| formula | symmetry | case | method | median heat-carrier MFP [nm] | median speed of heat-carrying phonons [km/s] | τ_median of heat-conducting phonons [ps] |
|---|---|---|---|---|---|---|
| Ba₂Sb₂O₇ | No. 74 | 600 K | r2SCAN | 3.9 | 2.2 | 2.2 |